Computed values

Formula; Case; Functional; CBM depth below vacuum [eV]
SnGeH; sheet; PBEsol; 4.61